At the r2SCAN level, an interstitial C atom in HfTi$_2$N$_4$ (space group Cmcm) shows a binding energy of an extra carbon atom to the host lattice of -0.97 eV, a volume change on inserting one C atom of 9.1 Å^3 and a change in total magnetic moment of the cell on adding one C atom of 0.00 μ_B.
At the r2SCAN level, an interstitial C atom in L12 HfAl$_3$ (space group Pm$\bar{3}$m) shows a binding energy of an extra carbon atom to the host lattice of -1.02 eV, a volume change on inserting one C atom of 7.9 Å^3 and a change in total magnetic moment of the cell on adding one C atom of 0.00 μ_B.
According to HSE06, Cu$_2$BeSnTe$_4$ (space group I$\bar{4}$) has a calculated direct band gap of 0.99 eV and a calculated fundamental gap including spin–orbit effects of 0.53 eV.
At the r2SCAN level, an interstitial F atom in Ti$_5$TaC$_3$ (space group C2/m) shows a binding energy of an extra fluorine atom to the host lattice of 3.58 eV, a volume change on inserting one F atom of 3.1 Å^3 and a change in total magnetic moment of the cell on adding one F atom of 0.00 μ_B.
According to HSE06, ordered CuAlTe$_{0.5}$Se$_{1.5}$ (space group C2) has a calculated direct band gap of 2.09 eV.
At the r2SCAN+U level, the (1-11) surface of rhodonite (MnSiO3) (space group P-1) shows a surface energy γ of 0.8 J m⁻².
At the r2SCAN level, LuCuAl (space group Imma) shows a net magnetic moment μ of 0.0 μ_B/atom.
At the r2SCANh level, Ba$_{16}$AsP$_7$O$_{24}$N$_8$ (space group Cm) shows a formation enthalpy of -2.6 eV per atom.
At the r2SCAN level, URhGe (space group Pnma) shows a surface energy γ of the lowest-energy face in its most stable termination of 1.29 J m⁻².
According to the study of a defect (r2SCAN+rVV10, against HSE06's band edges), Fe on Si's site in SiSeS (space group P21/c) has an E$_f$(defect) at E$_F$ = (E$_V$ + E$_C$)/2 for the most favorable chemical potentials of 0.84 eV.
At the r2SCAN level, the (201) surface plane of Fe$_2$Co$_5$Al (space group Pbam) shows a surface energy γ of 2.4 J m⁻².
According to rev-vdW-DF2, rhombohedral perovskite BiAlO$_3$ has a net magnetic moment μ of 0.0 μ_B/atom.